Computed values

Nb2VWAl2 (C2/m) | rVV10 | near-Fermi-level density of states (DOS, window half-width ≈ 0.4 eV): 0.782 states/eV per atom
dimolybdenum boride (Mo2B) (P-31m) | MS-PBEl | near-Fermi-level density of states (DOS, window half-width ≈ 0.4 eV): 0.511 states/eV per atom